According to DFT (LDA), the (010) surface of PtGe2 (platinum digermanide) (Pnnm) (thickness t = 12.4 Å) has a work function of 4.8 eV.

According to DFT (PBE), a sheet of PbSi3C3Sn (remark: doubtful) has a work function of 4.2 eV.

At the DFT (PBEsol) level, the (010) surface of Si4TiW (Amm2) (thickness t = 10.0 Å) shows a work function of 4.6 eV.

According to RPBE, the (110) surface of CoMoSi (F-43m) (thickness t = 3.9 Å) has a work function of 4.3 eV.